Computed values

- Ir(CH2CHCH2)2 adsorbed on the Ir (100) facet: rev-vdW-DF2 shortest iridium-iridium bond from adsorbate to surface 2.50 angstrom, closest C(ads)–Ir(surf) contact 2.13 angstrom, internal Ir-C bond length of the adsorbate 2.11 angstrom, maximum C–C bond distance in the adsorbate 1.49 angstrom